formula; space group; case; method; result; experiment
BaRuRhGe₂; I-4m2; -; revTPSS; net spin moment 0.00 μB/atom; -
LiY₇Ir₁₆O₄₈; P-31m; -; a learned potential, on a structure that the potential relaxed and DFT didn't; "MLIP-relaxed volume (no DFT relaxation) 12.21 Å^3/atom; MLIP formation energy (MLIP-relaxed structure, no DFT relaxation) -1.522 eV/atom; energy relative to competing phases from a machine-learning potential, on a geometry optimized with the potential but not with DFT 116 meV atom⁻¹"; -
Ca3Be2As2S2; R-3m; -; r2SCAN+rVV10; net spin moment 0.00 μB/atom; -
Ga₅Al₃SiO₁₄; Cm; (11-3) face; DFT-r2SCAN; specific surface energy 1.51 J/m²; -
Ca₆Mg₂₃; Fm-3m; -; DFT-r2SCAN; "modulus of elasticity in shear 20 GPa; Young's modulus of elasticity 50 GPa"; -
InGeAsO₆; P312; -; r2SCAN+rVV10; m_e* 0.26 mₑ; -
SrHPO₄; P2₁2₁2₁; -; DFT-HSE06; "calculated min. direct gap 7.10 eV; volumetric mass density 3.43 g cm⁻³; energy above the convex hull of competing phases 27 meV atom⁻¹"; SrHPO4 (phase not stated): density = 3.544 g/cm³ (288 K)
Sr₂Rh₃; Cmce; -; DFT-r2SCAN; ΔH_f -0.26 eV/atom; -